Calculations on Mg2CdZn2Te5 (magnesium cadmium zinc telluride) (C2) with DFT-r2SCAN yield a calculated density of 4.84 g/cm^3, an E_hull (compound itself excluded from the hull) of 11 meV/atom and an E_coh per atom of 2.63 eV/atom.

With DFT-r2SCAN, we obtain for U2Co3Si (uranium cobalt silicide) (P63/mmc) a max. atomic moment of 0.90 μB, a μ_0M_s of 0.00 T and a magnitude of the spin polarization at the Fermi level of 0.00 %.

With r2SCAN+rVV10, we obtain for Ba5Nb2O9(O2) (C2/c) a modulus of rigidity (G) of 42 GPa and a modulus of elasticity of 109 GPa.

With DFT-r2SCAN, we obtain for BeCdSi2P4 (I-4) a bulk elastic modulus of 90 GPa.

With DFT-HSE06, we obtain for Sc3MoN4 (scandium molybdenum nitride) (I-43m) (temperature: 300, grain: 50) a fraction of the scattering of heat-carrying phonons arising from four-phonon (4ph) processes in an HSE06 Boltzmann transport calculation at 300 K of 1.4 % and a κ-weighted median phonon MFP (HSE06, BTE, 300 K) of 61.9 nm.

Calculations on Sr4V4O11 (strontium vanadium oxide) (C2/m) with DFT-HSE06 yield a calculated electronic band gap of 2.35 eV.

Calculations on chalcopyrite LiInSe2 with DFT-r2SCAN yield a formation energy of -1.05 eV/atom.

With DFT-r2SCAN, we obtain for YMn2O6 (P-31m) a formation energy of -2.41 eV/atom.